DFT results

Calculations on LiBi$_2$NbO$_6$ (P2$_1$/c) with PBEsol yield a Voigt–Reuss–Hill shear modulus of 45.93 GPa, an aggregate Young's modulus Y (VRH) of 119.1 GPa, a polycrystalline Poisson's ratio ν (Hill average) of 0.296, a longitudinal sound speed in the polycrystalline material of 4.426 km s⁻¹ and a shear sound speed (polycrystalline) of 2.381 km s⁻¹.
With PBEsol, we obtain for Fe$_6$Si (R-3m) (at 7.5 GPa) an atomic volume of 10.4 Å^3/atom.